| formula | space group | functional | remark | result |
|---|---|---|---|---|
| orthorhombic Sc₁₂Co₅Sb | Immm, no. 71 | DFT (r2SCAN) | - | 3d-projected local density of states at the Fermi level per eV per scandium atom 0.52; 3d-projected local density of states at the Fermi level per eV per cobalt atom 0.35; 5s-projected local density of states at the Fermi level per eV per antimony atom 0.007; 5p-projected local density of states at the Fermi level per eV per antimony atom 0.080 |
| monoclinic PuBr₄ (plutonium tetrabromide) | C2/c, no. 15 | hybrid DFT (HSE06) | - | calculated direct gap Eg^dir 1.55 eV |
| brownmillerite Sr₂MnAlO₅ | - | r2SCAN+U | - | ΔE to next VB (same spin) 0.14 eV |
| orthorhombic Eu₂YTaO₇ | Cmcm, no. 63 | hybrid DFT (HSE06) | - | calculated direct gap Eg^dir 3.16 eV |
| orthorhombic MgV₄O₁₀ | Pmm2, no. 25 | hybrid DFT (HSE06) | - | calculated band gap 1.64 eV |
| orthorhombic Y₂NiC₄ | Ibam, no. 72 | DFT (r2SCAN) | - | 4d-projected local density of states at the Fermi level per eV per yttrium atom 0.26; 3d-projected local density of states at the Fermi level per eV per nickel atom 0.31; 2p-projected local density of states at the Fermi level per eV per carbon atom 0.12 |
| WO(P2O7) | Pnma | r2SCAN shifted to the HSE06 gap | - | refractive index along the a axis at 589 nm 1.82; refractive index n along [010] at λ = 589 nm 1.86; refractive index along the c axis at 589 nm 1.79 |
| rhombohedral Ag₂CuMnCl₆ | R3, no. 146 | r2SCAN+U+rVV10 | - | magnetization M 0.40 Bohr magnetons per atom |
| Fr2NaCuF6 | Fm-3m | DFT (r2SCAN) | - | m*_DOS (electrons) 7.6 mₑ; effective DOS Nc (T = 300 K) 5.3e+20 per cm³; energy separation to the next conduction band of the same spin 0.02 eV; hole mass 9.6 mₑ; density of states effective mass of holes 15 mₑ; valence band effective density of states Nv at 300 K 1.5e+21 per cm³ |
| Ba2CaCu4O8 | Cmmm | DFT (r2SCAN) | - | single-crystal elastic constant C44 11.4 GPa; single-crystal elastic constant C55 76.9 GPa; single-crystal elastic constant C66 62.5 GPa |
| monoclinic SbTeSe₃ | P2₁/m, no. 11 | r2SCAN+rVV10 | - | principal EFG component Vzz at the Sb site -6.72 ×10²¹ V/m²; EFG asymmetry (Sb) 0.22; Sb quadrupolar coupling constant CQ (absolute value) 88.2 MHz; highest ν_NQR(Sb) 26.2 MHz; principal EFG component Vzz at the Te site 24.1 ×10²¹ V/m²; EFG asymmetry (Te) 0.51 |
| tetragonal ZrFeAs | I4/mmm, no. 139 | DFT (r2SCAN) | - | principal EFG component Vzz at the As site 4.64 ×10²¹ V/m²; EFG asymmetry (As) 0.00; As quadrupolar coupling constant CQ (absolute value) 34.9 MHz; highest ν_NQR(As) 17.5 MHz |
| SrPb2UO8 | Cmmm | DFT (r2SCAN) | - | volume per atom 15.4 A^3/atom |
| Ca2MgSbAs | Cmc21 | r2SCAN+rVV10 | - | compression modulus 44 GPa |
| triclinic Rb₂CuPu₃O₁₂ | P1̄, no. 2 | hybrid DFT (HSE06) | - | calculated band gap 2.36 eV |
| monoclinic Ba₃P₂S₈ (barium orthothiophosphate) | P2₁/c, no. 14 | r2SCAN+rVV10 | - | E_form -1.52 eV/atom |
| orthorhombic Ta₃NbRu₂ | Cmmm, no. 65 | DFT (r2SCAN) | - | interband imaginary permittivity ε″ at 0.5 eV 64; interband imaginary permittivity ε″ at 0.75 eV 51; interband imaginary permittivity ε″ at 1 eV 42; interband imaginary permittivity ε″ at 1.25 eV 41; interband imaginary permittivity ε″ at 1.5 eV 39; interband imaginary permittivity ε″ at 2 eV 39 |
| orthorhombic HfCoSi₃ | Cmmm, no. 65 | DFT (r2SCAN) | metallic, and in good metals electrons carry most of the heat | B/G ratio 1.68; speed of sound (longitudinal) 6.43 km/s; shear wave velocity 3.70 km/s; mean sound speed 4.11 km/s; Debye temperature θD 501 K; minimum phonon thermal conductivity 1.3 W/(m·K) |
| Ni5SnGe | P4/mmm | DFT (r2SCAN) | - | number of electrons in occupied 3d states per Ni atom 8.9; occupied Ni 3d band center relative to the Fermi level -1.83 eV; number of electrons in occupied 5s states per Sn atom 1.4; occupied Sn 5s band center relative to the Fermi level -8.69 eV; number of electrons in occupied 5p states per Sn atom 3.0; occupied Sn 5p band center relative to the Fermi level -4.43 eV |
| triclinic BaCu₂Te₂Se₆ | P1̄, no. 2 | r2SCAN+rVV10 shifted to the HSE06 gap | - | calculated absorption edge offset above Eg 0.14 eV; direct-transition absorption onset at α = 10 × 10⁴ cm⁻¹ 0.76 eV; ideal solar cell efficiency η (thickness L = 0.5 μm, direct absorption) 10.1 % |
| hexagonal TiFe₆Sn₆ | P6/mmm, no. 191 | DFT (r2SCAN) | - | Bader volume averaged over Ti sites 12.7 Å^3; Bader volume averaged over Fe sites 13.1 Å^3; Bader volume averaged over Sn sites 21.3 Å^3 |
| monoclinic Sr₂Pd₃In₂ | C2/m, no. 12 | DFT (r2SCAN) | - | plasma frequency 4.30 eV; √⟨v_F²⟩ 5.60 ×10⁵ m/s; interconnect figure of merit ρλ 16.3 ×10⁻¹⁶ Ω m²; minimum plasma frequency 3.20 eV; ωp,max 4.98 eV; ρ0λ along the best axis 12.6 ×10⁻¹⁶ Ω m² |
| cubic ScMgAgIn | F4̄3m, no. 216 | DFT (r2SCAN) | - | E_form -0.35 eV/atom |
| triclinic Ge₇Si₉ | P1, no. 1 | DFT (r2SCAN) | - | electron m* (∥ a) 0.23 mₑ; electron effective mass along the b axis 0.27 mₑ; electron effective mass along the c axis 0.64 mₑ |
| tetragonal Y₂ZnSi₂ | P4/mbm, no. 127 | DFT (r2SCAN) | - | rigidity modulus 55.1 GPa; Young's modulus 136 GPa; Poisson coefficient 0.24; ρ 4.90 g cm⁻³; bulk modulus (K) 84.0 GPa; universal anisotropy index (5G_V/GR + KV/KR − 6) 1.8 |
| Cu3Au-type Ni₃In | - | DFT (r2SCAN) | - | saturation magnetisation μ_0M_s 0.21 T; spin polarisation P(EF) -65 % |
| orthorhombic Hf₃Co₂ | Immm, no. 71 | DFT (r2SCAN) | - | Bader volume averaged over Hf sites 15.9 Å^3; Bader volume averaged over Co sites 18.7 Å^3 |
| trigonal CaLaPuO₆ | P3̄1c, no. 163 | hybrid DFT (HSE06) | - | calculated band gap 3.18 eV |
| rhombohedral Rh₂AuSi₄ | R3̄m, no. 166 | DFT (r2SCAN) | - | CIE 1976 lightness 72; a* coordinate in CIELAB color space 1; CIELAB yellow-blue coordinate b* 0.00; CIELAB chroma 1 |
| monoclinic Rb₃CuPd₂F₉ | C2/m, no. 12 | r2SCAN+U | - | distance to the convex hull 10 meV/atom; ρ 5.13 g cm⁻³ |
| MgHfCo2 | Fm-3m | DFT (r2SCAN) | - | interband imaginary permittivity ε″ at 3 eV 13; interband imaginary permittivity ε″ at 5 eV 9.0 |
| Ti2Fe3Al | P4/mmm | DFT (r2SCAN) | - | principal EFG component Vzz at the Ti site 0.27 ×10²¹ V/m²; EFG asymmetry (Ti) 0.00; Ti quadrupolar coupling constant CQ (absolute value) 1.59 MHz; highest ν_NQR(Ti) 0.340 MHz; principal EFG component Vzz at the Al site -1.06 ×10²¹ V/m²; EFG asymmetry (Al) 0.00 |